{"formula": "F6 Rb1 V1", "sg": "R-3m, No. 166", "xc": "GGA-PBEsol", "density [g/cm^3]": 3.263, "average nearest-neighbour interatomic distance [angstrom]": 1.932, "cell length a [angstrom]": 7.650, "cell length c [angstrom]": 7.544, "average distance from the F site to its first coordination shell [angstrom]": 1.783}
{"formula": "B11 AgTi", "xc": "r2SCAN meta-GGA", "density [g/cm^3]": 7.549, "average nearest-neighbour interatomic distance [angstrom]": 2.836, "cell length a [angstrom]": 2.890, "cell length c [angstrom]": 8.203, "Ag-site bond length averaged over the 12 nearest neighbours [angstrom]": 2.918, "experimental value": "a = 4.11 Å (tP4)"}
{"formula": "Bi3 K1 Mg4", "sg": "R-3m, No. 166", "xc": "HSE06 hybrid DFT", "density [g/cm^3]": 4.901, "average nearest-neighbour interatomic distance [angstrom]": 2.966, "cell length a [angstrom]": 4.827, "cell length c [angstrom]": 38.45, "average distance from the Bi site to its first coordination shell [angstrom]": 2.985}
{"formula": "Ag1 Mg1 Sn2", "sg": "P4/mmm, No. 123", "xc": "r2SCAN meta-GGA", "density [g/cm^3]": 6.819, "average nearest-neighbour interatomic distance [angstrom]": 3.134, "cell length a [angstrom]": 4.594, "cell length c [angstrom]": 4.265, "Mg-site bond length averaged over the 12 nearest neighbours [angstrom]": 3.172}